First-principles data

Er3PdCu in R3, interstitial hydrogen
functional: DFT (r2SCAN)
remark: 4f moments left out
M_tot(host cell + one H atom) − M_tot(host cell): 0.00 μ_B

Hf5Zr4Pt18 in F-43m, interstitial hydrogen
functional: DFT (r2SCAN)
M_tot(host cell + one H atom) − M_tot(host cell): 0.00 μ_B

BaBi3 in Pm-3m, interstitial hydrogen
functional: DFT (r2SCAN)
M_tot(host cell + one H atom) − M_tot(host cell): 0.00 μ_B

RuGe2 in C2/m, interstitial hydrogen
functional: DFT (r2SCAN)
M_tot(host cell + one H atom) − M_tot(host cell): 0.00 μ_B